Computed values

compound & space group & system & theory & remark & γ$_{surf}$ [J m⁻²] & expt. \\
\hline
Hf$_3$Rh$_2$PdAl$_3$(10$\bar{1}$0) & P$\bar{6}$2m, no. 189 & 18.5 Å slab & BEEF-vdW & doubtful: it includes the strain energy of another functional's geometry & 2.15 & - \\
alpha-BaCu$_2$Se$_2$(001) & - & 10.6 Å slab & PBEsol & doubtful: this method may have relaxed the cell to another structure than the given one & 0.68 & - \\
FrAgS(010) & Cmcm, no. 63 & 13.7 Å slab & r²SCAN & - & 0.27 & - \\
IrCu8 & I4/mmm & (100) surface, 7.6 Å film & PBEsol & - & 1.89 & - \\
Sc$_3$Pd$_2$Zn$_3$(10$\bar{1}$0) & P$\bar{6}$2m, no. 189 & 17.9 Å slab & PBEsol & - & 1.68 & - \\
Co2Sb3 & R-3c & (10-11) surface, 7.9 Å film & LDA & doubtful: it includes the strain energy of another functional's geometry & 1.34 & - \\
Ag5Al & Cmmm & (010) surface, 6.0 Å film & r²SCAN & - & 1.07 & - \\
InCdBr3 & Pnma & (001) surface, 15.1 Å film & N12 & doubtful: it includes the strain energy of another functional's geometry & 0.00 & - \\
Sr2AgZn & P4/mmm & (110) surface, 8.2 Å film & LDA & - & 0.85 & - \\
potassium manganese fluoride (KMnF$_3$) & P2$_1$/m, no. 11 & (100) face, 8.8 Å slab & PET-OMat-S (machine-learned potential) & not the ground state & 0.45 & - \\
AlB$_2$P$_2$As(100) & I$\bar{4}$m2, no. 119 & 8.6 Å slab & r²SCAN & - & 1.20 & - \\
Hf4AuC2P & P-6m2 & (11-20) surface, 6.6 Å film & HSE06 & doubtful: it includes the strain energy of another functional's geometry & 2.28 & - \\
VMo$_2$(001) & I4/mmm, no. 139 & 13.8 Å slab & PBEsol & - & 3.87 & - \\
CdHfF6 & Fm-3m & (001) surface, 8.4 Å film & optPBE-vdW & doubtful: it includes the strain energy of another functional's geometry & 0.34 & - \\
Sr4Mg3Al & P4/mmm & (110) surface, 14.3 Å film & r2SCAN+rVV10 & doubtful: it includes the strain energy of another functional's geometry & 0.62 & - \\
BaPdCuGa & R3m & (11-20) surface, 6.6 Å film & MACE-MPA-0 (machine-learned potential) & - & 0.69 & - \\
strontium phosphide (Sr$_3$P$_2$) & P$\bar{3}$m1, no. 164 & (10$\bar{1}$0) face, 13.2 Å slab & mBEEF & doubtful: it includes the strain energy of another functional's geometry & 1.08 & - \\
body-centered tetragonal gallium(110) & - & 6.0 Å slab & r2SCAN+rVV10 & - & 0.76 & Ga (Cmce): mean surface energy = 0.77 J/m² (293 K) \\
Pt2Ag3 & I4/mmm & (101) surface, 5.5 Å film & PBEsol & - & 1.58 & - \\
AgInBi(100) & Immm, no. 71 & 8.3 Å slab & MS1 & doubtful: it includes the strain energy of another functional's geometry & 0.60 & - \\
Sc$_4$SnBiN$_2$(11$\bar{2}$0) & P$\bar{6}$m2, no. 187 & 6.6 Å slab & LDA & doubtful: it includes the strain energy of another functional's geometry & 1.50 & - \\
Y$_4$CuZn$_2$Ga(11$\bar{2}$0) & R$\bar{3}$m, no. 166 & 12.4 Å slab & HSE06 & doubtful: it includes the strain energy of another functional's geometry & 1.12 & - \\
Sr$_2$PbSnO$_6$(010) & P2$_1$/c, no. 14 & 5.9 Å slab & r²SCAN & - & 1.05 & - \\
Ag$_2$ClF$_2$(001) & Fddd, no. 70 & 9.5 Å slab & LDA & doubtful: it includes the strain energy of another functional's geometry & 0.29 & - \\